First-principles data

- (101) face of alpha-cristobalite SiO2 carrying 4.9 hydroxyls per square nanometre as single silanols, O atom (in BCl3HHfO2; bonded to H, B and Hf) of the adsorbed product of the step B-O-H* + HfCl4 → B-O-HfCl3* + HCl (earlier: BCl3 binds at O-H and loses Cl as HCl, then H2O replaces the grafted group's Cl with OH, releasing HCl (twice)), surface coverage 0.61 nm⁻²: r²SCAN+rVV10 (remark: the product may have lower forms) bond length O-H 0.96 Å, bond length O-B 1.41 Å, bond length O-Hf 2.33 Å, height above the adsorbate-free surface's top heavy atom 1.5 Å
- Si(100)-(2×1), with one OH and one H on each dimer, and every OH on the same side of the row, O atom (in OH; bonded to H, and to Si of the surface; donating an H bond to O) of reacted H2O2 (split into 2 × OH (on Si)), coverage 0.85 per nm²: r²SCAN+rVV10 (remark: other products may be lower) bond length O-H 0.97 Å, bond length O-Si (to the surface) 1.62 Å, hydrogen-bond length from H to its acceptor (donated to O) 1.99 Å, height above the adsorbate-free surface's top heavy atom 0.6 Å
- OH-terminated amorphous HfO2 (6.7 OH nm⁻²), surface O atom (bonded to H and Hf, and to Hf of the adsorbate; 1.5 Å below the adsorbate-free surface's top heavy atom) beside the adsorbed product of the step O-H* + HfCl4 → O-HfCl3* + HCl, surface coverage 0.84 nm⁻²: r²SCAN+rVV10 (remark: one small patch, and a learned potential made the glass; the product may have lower forms) bond length O-H 0.96 Å, bond length O-Hf 2.13 Å, bond length O-Hf (to the adsorbate) 2.12 Å
- hydroxylated anatase TiO2(001) surface (4.7 terminal OH/nm²), O atom (bonded to H and C, and to Ti of the surface) of intact adsorbed iPrOH, surface coverage 0.78 nm⁻²: r²SCAN+rVV10 (remark: the real surface's full reconstruction is left out) bond length O-H 0.96 Å, bond length O-C 1.47 Å, bond length O-Ti (to the surface) 2.16 Å, height above the adsorbate-free surface's top heavy atom 0.5 Å
- bare AlN(10-10) surface, O atom (bonded to H and O; donating an H bond to N) of intact adsorbed H2O2, surface coverage 1.08 nm⁻²: r²SCAN+rVV10 (remark: at best metastable, as a reacted form is lower) bond length O-H 1.08 Å, bond length O-O 1.47 Å, hydrogen-bond length from H to its acceptor (donated to N) 1.51 Å, height above the adsorbate-free surface's top heavy atom 2.2 Å
- gaseous acetylacetone (enol) (Hacac), O atom (bonded to H and C; donating an H bond to O), in the isolated-molecule limit: r²SCAN+rVV10 bond length O-H 1.04 Å, bond length O-C 1.31 Å, hydrogen-bond length from H to its acceptor (donated to O) 1.49 Å
- bare amorphous InGaZnO4, surface O atom (bonded to H and 2 Ga; 0.4 Å below the adsorbate-free surface's top heavy atom) beside reacted EtSH (split into C2H5S (on Zn) and H (on O)), coverage 0.86 per nm²: r²SCAN+rVV10 (remark: one small patch, and a learned potential made the glass; other products may be lower) bond length O-H 0.97 Å, shortest bond length O-Ga 1.95 Å, longest bond length O-Ga 1.96 Å
- hydroxylated m-ZrO2(-111) at a bridging OH coverage of 4.5 nm⁻², surface O atom (bonded to H and 3 Zr; 1.0 Å below the adsorbate-free surface's top heavy atom) beside reacted NF3 (split into NO (with O from the slab, with no bond to the surface) and 3 × F (on Zr)), surface coverage 0.75 nm⁻²: r²SCAN+rVV10 (remark: other products may be lower) bond length O-H 0.97 Å, shortest bond length O-Zr 2.25 Å, longest bond length O-Zr 2.33 Å
- Ge(100)-(2×1), with one OH and one H on each dimer, and every OH on the same side of the row, surface O atom (bonded to H and Ge; level with the surface's top heavy atom; one of 4 alike): r²SCAN+rVV10 bond length O-H 0.96 Å, bond length O-Ge 1.80 Å
- OH-terminated amorphous Al2O3 (7.2 OH nm⁻²), surface O atom (bonded to H and 2 Al; accepting an H bond from O, donating an H bond to Cl; 2.5 Å below the adsorbate-free surface's top heavy atom) beside intact adsorbed TaCl5, surface coverage 0.90 nm⁻²: r²SCAN+rVV10 (remark: one small patch, and a learned potential made the glass; the surface is metastable, as it has a lower form; a bond of the surface opens) bond length O-H 1.00 Å, shortest bond length O-Al 1.80 Å, longest bond length O-Al 1.82 Å, hydrogen-bond length from H to its acceptor (donated to Cl) 1.96 Å, hydrogen-bond length from H to its acceptor (accepted from O) 1.87 Å
- GaN(0001) with OH (θ = 3/4) and H2O (θ = 1/4) coadsorbed on separate top-layer Ga atoms, surface O atom (bonded to H and Ga; accepting an H bond from O; level with the surface's top heavy atom; one of 9 alike): r²SCAN+rVV10 (remark: the slab has an unscreened polarization field; the surface is metastable, as it has a lower form) bond length O-H 0.97 Å, bond length O-Ga 1.85 Å, hydrogen-bond length from H to its acceptor (accepted from O) 1.67 Å
- TaN(100) (cubic, clean, distorted), O atom (in OH; bonded to H, and to Ta of the surface) of reacted acetylacetone (enol) (split into C5H7O (on Ta) and OH (on Ta)), surface coverage 0.65 nm⁻²: r²SCAN+rVV10 (remark: the thin slab distorts; the surface is metastable, as it has a lower form; other products may be lower) bond length O-H 0.97 Å, bond length O-Ta (to the surface) 1.92 Å, height above the adsorbate-free surface's top heavy atom 1.5 Å
- gaseous hexafluoroacetylacetone (enol) (Hhfac), O atom (bonded to H and C; donating an H bond to O), in the isolated-molecule limit: r²SCAN+rVV10 bond length O-H 1.01 Å, bond length O-C 1.31 Å, hydrogen-bond length from H to its acceptor (donated to O) 1.60 Å
- bare (0001) face of beta-Si3N4, O atom (in OH; bonded to H, and to Si of the surface; donating an H bond to N) of reacted H2O (split into OH (on Si) and H (on N)), surface coverage 0.67 nm⁻²: r²SCAN+rVV10 (remark: the surface is metastable, as it has a lower form; other products may be lower) bond length O-H 0.98 Å, bond length O-Si (to the surface) 1.60 Å, hydrogen-bond length from H to its acceptor (donated to N) 1.89 Å, height above the adsorbate-free surface's top heavy atom 1.1 Å
- bare Si0.5Ge0.5(100), with buckled dimers (p(2×2)), O atom (bonded to H and C, and to Si of the surface) of intact adsorbed MeOH, coverage 0.82 per nm²: r²SCAN+rVV10 (remark: one random arrangement of the alloy) bond length O-H 0.98 Å, bond length O-C 1.47 Å, bond length O-Si (to the surface) 1.91 Å, height above the adsorbate-free surface's top heavy atom 1.1 Å